Computed values

Crystal; System; Theory; Remark; Result
am-InGaZnO4; "O atom (bonded to 2 In and 2 Ga; to 3 In and 2 Ga without the defect; 3.65 Å from the defect) at interstitial H (charge -1; as a hydroxyl; nearest metals Ga at 2.3 Å, In at 2.4 Å, Ga at 2.4 Å, Ga at 2.6 Å and In at 3.0 Å)"; HSE06 on r2SCAN geometries; "such values missed their lab check; a learned potential made the glass; metals trap two of the electrons, and in HSE06 such forms are almost never as stable as charge +1; includes a lasting rearrangement of the glass"; electric quadrupole coupling constant C_Q of the O-17 nucleus 5.05 MHz
amorphous InGaO_x (In/Ga = 3/1); "O atom (bonded to 4 In; 2.64 Å from the defect) at an O vacancy holding one H (charge +1; as H on metal; the missing O was bonded to 3 In and 1 Ga; nearest metals In at 2.0 Å, In at 2.2 Å, In at 2.3 Å, Ga at 2.9 Å and In at 3.7 Å)"; r²SCAN; "such values missed their lab check; a learned potential made the glass"; "electric quadrupole coupling constant C_Q of the O-17 nucleus -2.54 MHz; EFG tensor asymmetry 0.58"
amorphous InZnO_x (In/Zn = 1/1); "O atom (bonded to 3 In and 1 Zn; 3.53 Å from the defect) at an O vacancy (charge 0; the missing O was bonded to 4 In; nearest metals In at 1.7 Å, In at 2.2 Å, In at 2.3 Å, In at 2.6 Å and Zn at 3.1 Å)"; LAK on r2SCAN geometries; "such values missed their lab check; a learned potential made the glass; includes a lasting rearrangement of the glass"; electric quadrupole coupling constant C_Q of the O-17 nucleus -2.08 MHz
am-Ga2O3; "O atom (bonded to 3 Ga; to 4 Ga without the defect; 2.93 Å from the defect) at an O vacancy (charge +2; the missing O was bonded to 3 Ga; nearest metals Ga at 2.4 Å, Ga at 2.4 Å, Ga at 3.0 Å, Ga at 3.2 Å and Ga at 3.5 Å)"; LAK on r2SCAN geometries; "such values missed their lab check; a learned potential made the glass; includes a lasting rearrangement of the glass"; electric quadrupole coupling constant C_Q of the O-17 nucleus -3.57 MHz
amorphous In-Ga-Zn-O (In:Ga:Zn = 5:1:6); "O atom (bonded to 2 In, 1 Ga and 1 Zn; 3.15 Å from the defect) at an O vacancy (charge 0; the missing O was bonded to 4 In; nearest metals In at 1.5 Å, In at 2.1 Å, In at 2.2 Å, In at 2.6 Å and Zn at 3.7 Å)"; r²SCAN; "such values missed their lab check; a learned potential made the glass; the sign means little, as η is near 1"; "electric quadrupole coupling constant C_Q of the O-17 nucleus 2.02 MHz; EFG tensor asymmetry 0.99"
amorphous In-Ga-Zn oxide (In:Ga:Zn = 5:1:3); "O atom (bonded to 1 In, 1 Ga and 1 Zn; 2.67 Å from the defect) at interstitial H (charge +1; as a hydroxyl; nearest metals Zn at 2.2 Å, Ga at 2.4 Å, In at 2.5 Å, In at 2.8 Å and In at 2.9 Å)"; HSE06 on r2SCAN geometries; "such values missed their lab check; a learned potential made the glass"; electric quadrupole coupling constant C_Q of the O-17 nucleus 5.21 MHz
amorphous In-Ga-Zn-O (In:Ga:Zn = 4:2:3); "O atom (bonded to 2 In, 1 Ga and 1 Zn; 2.92 Å from the defect) at an O vacancy holding one H (charge -1; as H on metal; the missing O was bonded to 2 In and 2 Zn; nearest metals Zn at 1.8 Å, Zn at 1.9 Å, In at 2.1 Å, In at 2.5 Å and Zn at 3.6 Å)"; HSE06 on r2SCAN geometries; "such values missed their lab check; a learned potential made the glass; it may ionize in a larger cell; metals trap two of the electrons, and in HSE06 such forms are almost never as stable as charge +1"; electric quadrupole coupling constant C_Q of the O-17 nucleus -2.37 MHz
amorphous In-Ga-Zn-O (In:Ga:Zn = 3:1:2); "O atom (bonded to 4 In; 3.37 Å from the defect) at an O vacancy holding one H (charge +1; as H on metal; the missing O was bonded to 3 In; nearest metals In at 2.0 Å, In at 2.0 Å, In at 2.2 Å, Ga at 3.5 Å and Zn at 3.7 Å)"; HSE06 on r2SCAN geometries; "such values missed their lab check; a learned potential made the glass"; electric quadrupole coupling constant C_Q of the O-17 nucleus 3.70 MHz
amorphous In-Ga-Zn oxide (In:Ga:Zn = 10:1:1); O atom (bonded to 4 In at 2.07 to 2.33 Å) (the higher in coupling of 2 such), defect-free, quenched sample 3; LAK on r2SCAN geometries; "such values missed their lab check; a learned potential made the glass"; electric quadrupole coupling constant C_Q of the O-17 nucleus -2.45 MHz
amorphous In-Ga-Zn oxide (In:Ga:Zn = 1:3:6); "O atom (bonded to 2 Ga and 1 Zn; 3.07 Å from the defect) at interstitial H (charge -1; as H on metal; nearest metals Zn at 1.7 Å, In at 1.9 Å, Zn at 2.8 Å, Zn at 2.9 Å and Zn at 3.2 Å)"; r²SCAN; "such values missed their lab check; a learned potential made the glass; usually not the lowest form at this charge"; "electric quadrupole coupling constant C_Q of the O-17 nucleus 5.87 MHz; EFG tensor asymmetry 0.54"
am-In2O3; "O atom (bonded to 4 In; 2.79 Å from the defect) at interstitial H (charge +1; as a hydroxyl; nearest metals In at 2.5 Å, In at 2.6 Å, In at 2.7 Å, In at 2.7 Å and In at 2.7 Å)"; r²SCAN; "such values missed their lab check; a learned potential made the glass; the sign means little, as η is near 1"; "electric quadrupole coupling constant C_Q of the O-17 nucleus 1.92 MHz; EFG tensor asymmetry 0.98"
amorphous In-Ga-Zn-O (In:Ga:Zn = 2:3:1); "O atom (bonded to 1 In and 2 Ga; 3.41 Å from the defect) at interstitial H (charge -1; as a hydroxyl; nearest metals Ga at 2.5 Å, Ga at 2.7 Å, In at 2.8 Å, In at 3.0 Å and Ga at 3.2 Å)"; LAK on r2SCAN geometries; "such values missed their lab check; a learned potential made the glass; it may ionize in a larger cell; metals trap two of the electrons, and in HSE06 such forms are almost never as stable as charge +1"; electric quadrupole coupling constant C_Q of the O-17 nucleus 4.13 MHz
amorphous In-Ga-Zn-O (In:Ga:Zn = 1:3:2); O atom (bonded to 2 Ga and 2 Zn at 1.82 to 2.41 Å), quenched sample no. 2, free of defects; r2SCAN with semicore states; "such values missed their lab check; a learned potential made the glass"; electric quadrupole coupling constant C_Q of the O-17 nucleus -3.94 MHz
amorphous Ga-Zn oxide (Ga:Zn = 2:1); "O atom (bonded to 2 Ga and 2 Zn; 2.77 Å from the defect) at an O vacancy (charge 0; the missing O was bonded to 1 Ga and 2 Zn; nearest metals Zn at 1.3 Å, Ga at 1.8 Å, Zn at 2.8 Å, Ga at 3.0 Å and Zn at 3.1 Å)"; HSE06 on r2SCAN geometries; "such values missed their lab check; a learned potential made the glass; includes a lasting rearrangement of the glass"; electric quadrupole coupling constant C_Q of the O-17 nucleus 3.73 MHz
amorphous In-Ga-Zn oxide (In:Ga:Zn = 1:1:4); O atom (bonded to 1 In and 3 Zn at 1.98 to 2.12 Å), defect-free, quenched sample 4; r²SCAN; "such values missed their lab check; a learned potential made the glass; the sign means little, as η is near 1"; "electric quadrupole coupling constant C_Q of the O-17 nucleus 1.56 MHz; EFG tensor asymmetry 0.97"
amorphous In-Ga-Zn-O (In:Ga:Zn = 2:1:1); "O atom (bonded to 3 In and 1 Ga; 3.97 Å from the defect) at interstitial H (charge -1; as a hydroxyl; nearest metals Ga at 2.4 Å, Ga at 2.7 Å, In at 2.7 Å, Ga at 2.8 Å and Ga at 3.1 Å)"; r²SCAN; "such values missed their lab check; a learned potential made the glass; the structure isn't a minimum in HSE06; it may ionize in a larger cell; metals trap two of the electrons, and in HSE06 such forms are almost never as stable as charge +1"; "electric quadrupole coupling constant C_Q of the O-17 nucleus 0.65 MHz; EFG tensor asymmetry 0.61"
amorphous In-Ga-Zn-O (In:Ga:Zn = 1:2:1); "O atom (bonded to 2 Ga and 1 Zn; 2.93 Å from the defect) at interstitial H (charge -1; as H on metal; nearest metals Ga at 1.5 Å, Ga at 2.7 Å, In at 2.8 Å, Ga at 3.0 Å and Ga at 3.0 Å)"; r²SCAN; "such values missed their lab check; a learned potential made the glass; usually not the lowest form at this charge; includes a lasting rearrangement of the glass"; "electric quadrupole coupling constant C_Q of the O-17 nucleus 5.19 MHz; EFG tensor asymmetry 0.32"
amorphous In-Ga-Zn-O (In:Ga:Zn = 1:4:1); O atom (bonded to 3 Ga and 1 Zn at 1.89 to 2.29 Å), quenched sample no. 1, free of defects; LAK on r2SCAN geometries; "such values missed their lab check; a learned potential made the glass"; electric quadrupole coupling constant C_Q of the O-17 nucleus -4.11 MHz
amorphous In-Ga-Zn-O (In:Ga:Zn = 2:1:2); "O atom (bonded to 3 In and 1 Zn; 2.46 Å from the defect) at an O vacancy (charge +2; the missing O was bonded to 2 In, 1 Ga and 1 Zn; nearest metals Ga at 2.1 Å, Zn at 2.4 Å, In at 2.4 Å, In at 2.6 Å and Ga at 3.2 Å)"; HSE06 on r2SCAN geometries; "such values missed their lab check; a learned potential made the glass"; electric quadrupole coupling constant C_Q of the O-17 nucleus 3.59 MHz
amorphous Ga-Zn oxide (Ga:Zn = 1:1); "O atom (bonded to 2 Ga and 2 Zn; 2.53 Å from the defect) at an O vacancy holding two H (charge 0; as two H on metals; the missing O was bonded to 2 Ga and 2 Zn; nearest metals Ga at 1.9 Å, Zn at 2.3 Å, Zn at 2.7 Å, Zn at 3.0 Å and Ga at 3.0 Å)"; HSE06 on r2SCAN geometries; "such values missed their lab check; a learned potential made the glass"; electric quadrupole coupling constant C_Q of the O-17 nucleus -3.60 MHz
amorphous GaZnO_x (Ga/Zn = 5/1); O atom (bonded to 3 Ga at 1.86 to 1.93 Å) (the 2nd highest in coupling of 3 such), quenched sample no. 1, free of defects; r²SCAN; "such values missed their lab check; a learned potential made the glass"; "electric quadrupole coupling constant C_Q of the O-17 nucleus 6.18 MHz; EFG tensor asymmetry 0.36"
amorphous InZnO_x (In/Zn = 1/5); "O atom (of a hydroxyl; neighbours Zn at 1.99 Å (which has 4 O), Zn at 2.04 Å (4 O), Zn at 2.10 Å (5 O); H at 0.966 Å; 0.97 Å from the defect) at interstitial H (charge +1; as a hydroxyl; nearest metals Zn at 2.3 Å, Zn at 2.4 Å, Zn at 2.4 Å, Zn at 2.5 Å and Zn at 2.9 Å)"; HSE06 on r2SCAN geometries; "such values missed their lab check; a learned potential made the glass; includes a lasting rearrangement of the glass"; "electric quadrupole coupling constant C_Q of the O-17 nucleus -6.32 MHz; EFG tensor asymmetry 0.18"
amorphous In-Ga-Zn-O (In:Ga:Zn = 4:1:1); "O atom (bonded to 3 In and 1 Ga; 2.88 Å from the defect) at interstitial H (charge -1; as H on metal; nearest metals In at 1.8 Å, In at 2.0 Å, In at 2.9 Å, In at 3.0 Å and Ga at 3.0 Å)"; LAK on r2SCAN geometries; "such values missed their lab check; a learned potential made the glass; usually not the lowest form at this charge"; electric quadrupole coupling constant C_Q of the O-17 nucleus 2.62 MHz
amorphous InZnO_x (In/Zn = 2/1); O atom (bonded to 4 In at 2.14 to 2.25 Å), quenched sample no. 2, free of defects; LAK on r2SCAN geometries; "such values missed their lab check; a learned potential made the glass"; electric quadrupole coupling constant C_Q of the O-17 nucleus -1.75 MHz
amorphous In-Zn oxide (In:Zn = 1:2); "O atom (neighbours Zn at 1.95 Å (which has 4 O), In at 2.02 Å (5 O), In at 2.04 Å (4 O); 2.39 Å from the defect) at an O vacancy (charge +2; the missing O was bonded to 3 In and 1 Zn; nearest metals In at 2.3 Å, Zn at 2.5 Å, In at 2.7 Å, In at 3.2 Å and In at 3.3 Å)"; r²SCAN; "such values missed their lab check; a learned potential made the glass"; "electric quadrupole coupling constant C_Q of the O-17 nucleus 5.50 MHz; EFG tensor asymmetry 0.44"